Calculated properties

| Crystal | System | Functional | Remark | TS energy relative to separated reactants [eV] | Highest barrier measured from an on-path minimum [eV] |
|---|---|---|---|---|---|
| amorphous SiO2 surface with an OH density of 4.1 nm⁻² | reaction O-H* + Ti(NMe2)4 → O-Ti(NMe2)3* + HNMe2 (Ti(NMe2)4 = tetrakis(dimethylamido)titanium), 1.45 nm² cell | optB88-vdW//r2SCAN+rVV10 | r2SCAN+rVV10 missed its lab check on barriers; a higher saddle may lie on the way; an unconfirmed saddle; one patch of a glass that a learned potential made; the saddle may be that of another motion; the slab has a lower form | -1.65 | 0.03 |